Simulation summary

compound  system  theory  remark  tilt angle of the tails relative to the surface normal [degrees]
bare Co(0001)  ordered monolayer of the carboxylic acid C12H25NO2 (R-COOH → RCOO* + ½ H2, R = 11-aminoundecyl), 4.76 molecules per nm², 1 per cell  rev-vdW-DF2  this kind of calculation missed its lab check; such tilts were far too large  34